DFT results

Mg2SiO4 (magnesium orthosilicate) [P-3m1], Mn-for-Mg substitution (Mn_{Mg}) (site 1 of 2), sublattice concentration 1/12; PBEsol; substitutional energy: 3.2 eV
wakefieldite (yttrium orthovanadate), Nb-for-Y substitution (Nb_{Y}), sublattice concentration 1/6; r²SCAN; substitutional energy: 5.3 eV
Fe3Al2Si [P-3m1], In-for-Si substitution (In_{Si}), sublattice concentration 1/9; PBEsol; substitutional energy: 2.8 eV
ZrNiCuAl [P-3m1], Hg-for-Al substitution (Hg_{Al}) (next to 6 Ni), sublattice concentration 1/8; WC (remark: doubtful: it includes the strain energy of another functional's geometry); substitutional energy: 1.2 eV
Ga5Al2As7 [Imm2], Zn-for-Ga substitution (Zn_{Ga}) (site 3 of 3), sublattice concentration 1/10; r²SCAN; substitutional energy: 0.9 eV
wurtzite GaN [P63mc], Ni substituting for Ga, 1 in 18; r²SCAN; substitutional energy: 2.9 eV
HfSn3Se8 [P-1], Sb substituting for Se (site 1 of 4), 1 in 16; LDA (remark: doubtful: it includes the strain energy of another functional's geometry); substitutional energy: 1.5 eV
VMoMnFeAl [R3m], Ga-for-Al substitution (Ga_{Al}), sublattice concentration 1/7; optB88-vdW (remark: doubtful: it includes the strain energy of another functional's geometry); substitutional energy: 0.5 eV
Ca2CuO3 (dicalcium cuprate) [Immm], Te-for-Ca substitution (Te_{Ca}), sublattice concentration 1/10; SevenNet-l3i5 (machine-learned potential); substitutional energy: 4.9 eV
Sc6GaN7 [C2/m], C-for-N substitution (C_{N}) (site 4 of 4), sublattice concentration 1/21; HSE06 (remark: doubtful: it includes the strain energy of another functional's geometry); substitutional energy: 4.6 eV
ordered Si0.5Sn0.5 [Cm], Bi-for-Sn substitution (Bi_{Sn}) (site 5 of 5), sublattice concentration 1/15; PBEsol (remark: doubtful); substitutional energy: 0.9 eV
InGaZnO4 (IGZO) [R3m], Pb-for-In substitution (Pb_{In}), sublattice concentration 1/4; SevenNet-l3i5 (machine-learned potential); substitutional energy: 2.2 eV
A15 Mo3Pt [Pm-3n], Pb substituting for Pt, 1 in 8; r²SCAN; substitutional energy: 2.0 eV
stannite Cu2ZnGeS4 [I-42m], Ga substituting for Cu, 1 in 10; MACE-MPA-0 (machine-learned potential); substitutional energy: 0.4 eV
wolframite-type MgMoO4 [P2/c], Ag substituting for Mo, 1 in 4; r²SCAN; substitutional energy: 12.2 eV
ordered Hg0.5Zn0.5S0.75Te0.25 [Pm], Ga-for-Zn substitution (Ga_{Zn}) (site 2 of 4), sublattice concentration 1/8; r²SCAN; substitutional energy: 0.9 eV
Ga7AlP7As [Cm], N substituting for P (site 1 of 7), 1 in 14; MACE-MPA-0+D3(BJ) (machine-learned potential); substitutional energy: 0.6 eV
HfTi2N3 [P4/nmm], C-for-N substitution (C_{N}) (next to 6 Ti), sublattice concentration 1/24; r²SCAN+rVV10; substitutional energy: 1.6 eV
CuMn2S4 [I41/amd], Ge substituting for Mn, 1 in 8; MACE-MPA-0 (machine-learned potential); substitutional energy: 1.1 eV
TiNi5Si [P4/mmm], Fe-for-Ni substitution (Fe_{Ni}) (12-fold site), sublattice concentration 1/20; LDA (remark: doubtful: it includes the strain energy of another functional's geometry); substitutional energy: 0.6 eV
Pb3Hf2SnO9 [P3m1], N-for-O substitution (N_{O}) (site 2 of 3), sublattice concentration 1/18; MACE-MPA-0+D3(BJ) (machine-learned potential); substitutional energy: 4.5 eV
MgLaSn2 [I-42m], Y-for-La substitution (Y_{La}) (12-fold site), sublattice concentration 1/8; N12 (remark: doubtful: it includes the strain energy of another functional's geometry); substitutional energy: 0.3 eV
Pd2Se3 [R-3c], S substituting for Se, 1 in 24; TM (remark: doubtful: it includes the strain energy of another functional's geometry); substitutional energy: 0.1 eV
chalcopyrite cadmium tin arsenide [I-42d], Cu-for-Cd substitution (Cu_{Cd}), sublattice concentration 1/8; LDA (remark: doubtful: it includes the strain energy of another functional's geometry); substitutional energy: 0.8 eV
zinc-blende GaSb [F-43m], Te substituting for Sb, 1 in 16; PET-OMat-S (machine-learned potential); substitutional energy: -0.1 eV
Ba2Al [I4/mmm], Hg-for-Al substitution (Hg_{Al}), sublattice concentration 1/9; SOGGA11 (remark: doubtful: it relaxed to a cell whose proportions differ from the given one's by over 8%); substitutional energy: -0.5 eV
L12 Pt3Sn [Pm-3m], Ni-for-Sn substitution (Ni_{Sn}), sublattice concentration 1/8; LDA (remark: doubtful: it includes the strain energy of another functional's geometry); substitutional energy: 2.1 eV
ordered Sn0.125Ge0.625Si0.25 [Pmm2], Pb-for-Sn substitution (Pb_{Sn}), sublattice concentration 1/4; LDA; substitutional energy: 0.7 eV
La2PdAl2 [C2/m], Ni-for-Al substitution (Ni_{Al}) (4-fold site), sublattice concentration 1/12; r²SCAN+rVV10; substitutional energy: 0.8 eV
BeHgS2 [P-4m2], Ag-for-Hg substitution (Ag_{Hg}), sublattice concentration 1/8; HSE06 (remark: doubtful: it includes the strain energy of another functional's geometry); substitutional energy: 1.0 eV
ilmenite-type MgGeO3 [R-3], W substituting for Mg, 1 in 8; r²SCAN; substitutional energy: 7.8 eV
Mg2AgGaTe4 [I-42m], Sn-for-Ga substitution (Sn_{Ga}), sublattice concentration 1/4; PBEsol+D3(BJ) (remark: doubtful: it includes the strain energy of another functional's geometry); substitutional energy: 1.0 eV